First-principles data

near-interfacial V_O in an amorphous HfO2/SiO2 bilayer, both layers amorphous (0.8 Å from interface 1 on the amorphous SiO2 side) was studied in HSE (remark: one site in one model; one charge is only metastable; this method missed its lab check), where its transition level above valence band of amorphous HfO2 (0/-1) equals 6.92 eV.
Within TASK, interstitial O near the interface of amorphous HfO2 on amorphous Al2O3 (3.1 Å into the amorphous HfO2 from interface 1, bonded to 2 Hf + 1 O at charge +2, bonded to 3 Hf at charge -2) (remark: one site in one model; one charge is only metastable; the glass itself may hold the carrier; includes a wider rearrangement of the stack; the defect moves or rebonds away from this site; not converged with the cell's size; the same calculation in HSE06 missed its lab check) is found to have a transition level above valence band of amorphous HfO2 (+2/0) of -0.18 eV and a transition level above valence band of amorphous HfO2 (+1/0) of -0.12 eV.